Calculated properties

With PBEsol, we obtain for orthorhombic SiO2 [C2221, #20] (under 2 GPa) a bulk modulus B0 of 27 GPa. Experimentally, SiO2 (amorphous, fused quartz) at ambient pressure has a bulk modulus of 36.5 GPa.
Calculations on tetragonal BaRh2Sb2 [I4/mmm, #139] with HISS yield a bulk modulus B0 of 72 GPa.
With MACE-MPA-0 (machine-learned potential), we obtain for tetragonal LiBaScSb2 [I-4m2, #119] a bulk modulus B0 of 27 GPa.
With HISS, we obtain for hexagonal BaCaO2 [P63/mmc, #194] a bulk modulus B0 of 96 GPa.
With PBEsol, we obtain for monoclinic CaZnAl [C2/m, #12] a bulk modulus B0 of 54 GPa.
Calculations on SrPbTi2O6 [Pmm2] with PBEsol yield a bulk modulus B0 of 123 GPa.
Calculations on tetragonal Cs2CdZrO4 [I-4, #82] with MACE-MPA-0 (machine-learned potential) yield a bulk modulus B0 of 31 GPa.
Calculations on monoclinic LiSeSbS [Pm, #6] with PBEsol yield a bulk modulus B0 of 39 GPa.
Calculations on Nowotny–Juza LiCdAs with PET-OMAD-S (machine-learned potential) yield a bulk modulus B0 of 48 GPa.
With PBEsol, we obtain for Ba2CuO2I [R-3m] a bulk modulus B0 of 44 GPa.
With SevenNet-l3i5 (machine-learned potential), we obtain for ZrCuAg2 [I4/mmm] a bulk modulus B0 of 116 GPa.
Calculations on hexagonal Ni3Ag2Bi [P-6m2, #187] with SevenNet-0 (machine-learned potential) yield a bulk modulus B0 of 96 GPa.